crystal, space group, case, theory, volume [Å³ per atom]
HfZrSe4, I-4m2, -, RPBE, 28.6
Al₃GaPSbAs₂, Amm2, +2.4% biaxial strain in the (001) plane, SevenNet-0+D3(BJ) (machine-learned potential), 23.6